Calculated properties

BLYP run on BaPd2Ge (P63/mmc), (11-20) surface, 8.8 Å film (remark: doubtful) finished: density of states within about 0.2 eV of the Fermi energy = 0.809 states/eV per atom
optPBE-vdW run on tetragonal Ti₅MoRu₄ (P4/mmm) finished: density of states within about 0.2 eV of the Fermi energy = 0.556 states/eV per atom
WC run on ZrCu2Zn (Fm-3m), (110) surface, 10.8 Å film finished: density of states within about 0.2 eV of the Fermi energy = 0.474 states/eV per atom
r²SCAN run on rhombohedral SrMg₂Rh (R3m) finished: density of states within about 0.2 eV of the Fermi energy = 0.455 states/eV per atom, ⟨vF⟩ = 5.353 10⁵ m/s
r²SCAN run on tetragonal Ba₂Y₂Bi₂S(100) (I4/mmm), 10.3 Å film finished: density of states within about 0.2 eV of the Fermi energy = 0.955 states/eV per atom
PBEsol run on Co2ZnGe (P4/mmm), (110) surface, 6.0 Å film finished: density of states within about 0.2 eV of the Fermi energy = 1.013 states/eV per atom
AM05 run on trigonal Sc₂MnRh₃(112̄0) (P3̄m1), 8.8 Å film finished: density of states within about 0.2 eV of the Fermi energy = 0.614 states/eV per atom, spin polarization around the Fermi energy = -10.46 %, largest atomic spin magnetic moment = 4.050 μ_B
r²SCAN run on orthorhombic TaNi₅(100) (Cmmm), 5.4 Å film finished: density of states within about 0.2 eV of the Fermi energy = 1.095 states/eV per atom
HSE06 run on trigonal FeCo₃Ni₈(101̄0) (P3̄1m), 7.4 Å film (remark: doubtful: the cells may be in different spin or electronic states, so their differences needn't come from the stated change) finished: density of states within about 0.2 eV of the Fermi energy = 0.191 states/eV per atom, spin polarization around the Fermi energy = 13.50 %, largest atomic spin magnetic moment = 3.394 μ_B
r²SCAN+rVV10 run on Ir2NiCu2Al5 (Amm2), (010) surface, 8.3 Å film finished: density of states within about 0.2 eV of the Fermi energy = 0.323 states/eV per atom
PBEsol run on Fe₃Ga, thin (101̄0)-oriented layer, about 13 Å thick, with Ni for the outermost Fe finished: density of states within about 0.2 eV of the Fermi energy = 0.823 states/eV per atom, spin polarization around the Fermi energy = -27.90 %, largest atomic spin magnetic moment = 2.373 μ_B
r²SCAN run on trigonal LaAu₂ZnGa₂ (P3̄m1) finished: density of states within about 0.2 eV of the Fermi energy = 0.433 states/eV per atom
HISS run on BaScAs (P4/nmm), (101) surface, 15.9 Å film finished: density of states within about 0.2 eV of the Fermi energy = 0.677 states/eV per atom
PBEsol run on tetragonal Sc₂CuGa₂(100) (P4/mbm), 12.9 Å film finished: density of states within about 0.2 eV of the Fermi energy = 0.810 states/eV per atom
LDA run on tetragonal Fe₅AlSi₄(110) (P4/mmm), 7.8 Å film finished: density of states within about 0.2 eV of the Fermi energy = 0.981 states/eV per atom
r²SCAN run on orthorhombic Co₂PtNi₃(010) (Amm2), 6.4 Å film (remark: doubtful) finished: density of states within about 0.2 eV of the Fermi energy = 0.846 states/eV per atom
HISS run on tetragonal PdAuIn₄(101) (P4/mmm), 11.1 Å film finished: density of states within about 0.2 eV of the Fermi energy = 0.399 states/eV per atom
PBEsol run on RuIr2Cu2Al4 (I-4m2), (100) surface, 4.0 Å film finished: density of states within about 0.2 eV of the Fermi energy = 0.548 states/eV per atom
PBEsol run on Nb6WPt (I4/mmm), (100) surface, 4.6 Å film finished: density of states within about 0.2 eV of the Fermi energy = 1.220 states/eV per atom
HSEsol run on tetragonal Co₂Pd₂Ni(110) (I4mm), 5.5 Å film finished: density of states within about 0.2 eV of the Fermi energy = 0.238 states/eV per atom, spin polarization around the Fermi energy = 5.02 %, largest atomic spin magnetic moment = 2.315 μ_B
PBEsol run on tetragonal CoPdSi (P4/nmm) finished: density of states within about 0.2 eV of the Fermi energy = 0.744 states/eV per atom, polycrystalline shear modulus in the Voigt-Reuss-Hill approximation = 73.22 GPa, Hill Young's modulus EH = 197.1 GPa, c11 = 270.5 GPa, c12 = 169.8 GPa, c13 = 179.2 GPa
HSE06 run on Nb2W (I4/mmm) finished: density of states within about 0.2 eV of the Fermi energy = 0.838 states/eV per atom, ⟨vF⟩ = 6.019 10⁵ m/s
r²SCAN run on NbIr₂Cu, thin (100)-oriented layer, about 8 Å thick ({110} on the underlying tetragonal axes), with Pd for the outermost Cu (remark: doubtful) finished: density of states within about 0.2 eV of the Fermi energy = 0.639 states/eV per atom
SCAN+rVV10 run on orthorhombic BaMgAl₂Si(100) (Imm2), 9.0 Å film finished: density of states within about 0.2 eV of the Fermi energy = 0.293 states/eV per atom
HSE06 run on Ta₂WTiC₄, thin (100)-oriented layer, about 9 Å thick (remark: doubtful) finished: density of states within about 0.2 eV of the Fermi energy = 0.300 states/eV per atom
HSE12 run on V2W (P63/mmc), (10-10) surface, 4.2 Å film finished: density of states within about 0.2 eV of the Fermi energy = 0.693 states/eV per atom
optPBE-vdW run on tetragonal MgLa₂Cu₂(101) (P4/mbm), 3.5 Å film finished: density of states within about 0.2 eV of the Fermi energy = 1.511 states/eV per atom
HISS run on SrMnRhGe₂, thin (100)-oriented layer, about 8 Å thick, with Cu for the outermost Mn finished: density of states within about 0.2 eV of the Fermi energy = 0.311 states/eV per atom, spin polarization around the Fermi energy = 16.85 %, largest atomic spin magnetic moment = 4.056 μ_B
SOGGA run on rhombohedral Zr₃NO(0001) (R3̄), 20.8 Å film finished: density of states within about 0.2 eV of the Fermi energy = 0.557 states/eV per atom
HISS run on Sc2PAs (R-3m) finished: density of states within about 0.2 eV of the Fermi energy = 0.067 states/eV per atom
optB88-vdW run on ZrTa2WC4 (R3m) finished: density of states within about 0.2 eV of the Fermi energy = 0.324 states/eV per atom
MS0 run on Pt₂Cu, thin (0001)-oriented layer, about 13 Å thick, with Ni for the outermost Pt (remark: doubtful) finished: density of states within about 0.2 eV of the Fermi energy = 0.660 states/eV per atom